Within PBEsol, CuAlSe2 (copper aluminum selenide) [P3m1, #156] (remark: without LO-TO splitting) is found to have a top optical phonon of 411 cm⁻¹.

Pb4HgS2Se3 [R3m, #160] was studied in vdW-DF2, where its volume equals 39 Å³ per atom.

VRhSn [F-43m] was studied in r2SCAN, where its calculated smallest direct gap equals 1.076 eV.

Within PBEsol, CaHfNb2B8 [Immm, #71] is found to have an energy of formation of -0.8 eV per atom.